Q: What does r2SCAN give for Mo12Ge3Si [Pmmm]?
A: The absorption cross section per particle volume (C_abs/V) for a small sphere immersed in water, 400 to 700 nm is 8.4 μm²/μm³ and the absorption cross section per particle volume (C_abs/V) for a small sphere immersed in water, 700 to 1350 nm is 4.3 μm²/μm³.

Q: What does r2SCAN give for Ca3ScSe4 [P4/mmm]?
A: The absorption cross section per particle volume (C_abs/V) for a small sphere immersed in water, 400 to 700 nm is 1.4 μm²/μm³ and the absorption cross section per particle volume (C_abs/V) for a small sphere immersed in water, 700 to 1350 nm is 14 μm²/μm³.

Q: What does r2SCAN give for Sr2Pd4Bi3As [P-4m2]?
A: The absorption cross section per particle volume (C_abs/V) for a small sphere immersed in water, 400 to 700 nm is 29 μm²/μm³ and the absorption cross section per particle volume (C_abs/V) for a small sphere immersed in water, 700 to 1350 nm is 5.9 μm²/μm³.

Task: estimate the r2SCAN result for ScNiIn2 [Cmcm].
Answer: absorption cross section per particle volume (C_abs/V) for a small sphere immersed in water, 400 to 700 nm 15 μm²/μm³ and absorption cross section per particle volume (C_abs/V) for a small sphere immersed in water, 700 to 1350 nm 5.1 μm²/μm³